trigonal GaNaP2Se6 (P-31c)
functional: r2SCAN+rVV10
unsigned quadrupole coupling constant (QCC) of Ga: 5.11 MHz
maximum gallium nuclear quadrupole resonance (NQR) frequency: 2.55 MHz
Vzz(P): 0.035 ×10²¹ V/m²
EFG asymmetry parameter η at the P site: 0.00
Vzz(Se): 45.2 ×10²¹ V/m²
EFG asymmetry parameter η at the Se site: 0.57

triclinic Cl8CrRbSn2 (P-1)
functional: r2SCAN+U+rVV10
unsigned quadrupole coupling constant (QCC) of Cr: 6.44 MHz
maximum chromium nuclear quadrupole resonance (NQR) frequency: 3.34 MHz
Vzz(Sn): -11.5 ×10²¹ V/m²
EFG asymmetry parameter η at the Sn site: 0.23

monoclinic AsSbSe2Sn4 (P2/m)
functional: r2SCAN+rVV10
unsigned quadrupole coupling constant (QCC) of As: 25.3 MHz
maximum arsenic nuclear quadrupole resonance (NQR) frequency: 12.9 MHz

monoclinic C8H12CuN6O6S2 (P2_1/c)
functional: r2SCAN+rVV10
unsigned quadrupole coupling constant (QCC) of S: 25.3 MHz
maximum sulfur nuclear quadrupole resonance (NQR) frequency: 13.1 MHz

trigonal Br6RbScSn (P312)
functional: r2SCAN+rVV10
unsigned quadrupole coupling constant (QCC) of Sc: 1.56 MHz
maximum scandium nuclear quadrupole resonance (NQR) frequency: 0.333 MHz
Vzz(Sn): 1.16 ×10²¹ V/m²
EFG asymmetry parameter η at the Sn site: 0.00
Vzz(Br): -12.8 ×10²¹ V/m²
EFG asymmetry parameter η at the Br site: 0.44

monoclinic AsKSSe (Cc)
functional: r2SCAN+rVV10
unsigned quadrupole coupling constant (QCC) of As: 160 MHz
maximum arsenic nuclear quadrupole resonance (NQR) frequency: 81.5 MHz
Vzz(Se): -39.9 ×10²¹ V/m²
EFG asymmetry parameter η at the Se site: 0.51
Vzz(S): 17.7 ×10²¹ V/m²
EFG asymmetry parameter η at the S site: 0.07

tetragonal B2CoRu2 (P4/mbm)
functional: r2SCAN
unsigned quadrupole coupling constant (QCC) of Ru: 41.8 MHz
maximum ruthenium nuclear quadrupole resonance (NQR) frequency: 12.3 MHz
Vzz(B): -0.23 ×10²¹ V/m²
EFG asymmetry parameter η at the B site: 0.74
unsigned quadrupole coupling constant (QCC) of B: 0.228 MHz
maximum boron nuclear quadrupole resonance (NQR) frequency: 0.124 MHz

MgPd2Zn5 (Pbam)
functional: r2SCAN
unsigned quadrupole coupling constant (QCC) of Pd: 10.6 MHz
maximum palladium nuclear quadrupole resonance (NQR) frequency: 3.08 MHz

tetragonal Al6CoSr (P4/mmm)
functional: r2SCAN
unsigned quadrupole coupling constant (QCC) of Co: 6.12 MHz
maximum cobalt nuclear quadrupole resonance (NQR) frequency: 1.31 MHz

trigonal Au2Ga2LaMg (P-3m1)
functional: r2SCAN
unsigned quadrupole coupling constant (QCC) of Mg: 1.40 MHz
maximum magnesium nuclear quadrupole resonance (NQR) frequency: 0.420 MHz
Vzz(Ga): 6.44 ×10²¹ V/m²
EFG asymmetry parameter η at the Ga site: 0.00
unsigned quadrupole coupling constant (QCC) of Ga: 26.6 MHz
maximum gallium nuclear quadrupole resonance (NQR) frequency: 13.3 MHz

orthorhombic CoNiZn4 (Cmmm)
functional: r2SCAN
unsigned quadrupole coupling constant (QCC) of Ni: 12.8 MHz
maximum nickel nuclear quadrupole resonance (NQR) frequency: 6.66 MHz

tetragonal As3Ca2MnPd4 (P-4m2)
functional: r2SCAN
unsigned quadrupole coupling constant (QCC) of Mn: 8.51 MHz
maximum manganese nuclear quadrupole resonance (NQR) frequency: 2.55 MHz

hexagonal B2MgNi3 (P6_422)
functional: r2SCAN
unsigned quadrupole coupling constant (QCC) of B: 0.631 MHz
maximum boron nuclear quadrupole resonance (NQR) frequency: 0.352 MHz

rhombohedral Cl2CsCu (R-3m)
functional: r2SCAN+rVV10
unsigned quadrupole coupling constant (QCC) of Cu: 46.9 MHz
maximum copper nuclear quadrupole resonance (NQR) frequency: 23.5 MHz
Vzz(Cl): 10.1 ×10²¹ V/m²
EFG asymmetry parameter η at the Cl site: 0.00
unsigned quadrupole coupling constant (QCC) of Cl: 20.0 MHz
maximum chlorine nuclear quadrupole resonance (NQR) frequency: 9.99 MHz

monoclinic Mo3Ta2V2 (C2/m)
functional: r2SCAN
unsigned quadrupole coupling constant (QCC) of V: 0.417 MHz
maximum vanadium nuclear quadrupole resonance (NQR) frequency: 0.087 MHz

tetragonal HfRhZr (I4mm)
functional: r2SCAN
unsigned quadrupole coupling constant (QCC) of Zr: 11.4 MHz
maximum zirconium nuclear quadrupole resonance (NQR) frequency: 3.42 MHz
Vzz(Rh): -1.96 ×10²¹ V/m²
EFG asymmetry parameter η at the Rh site: 0.00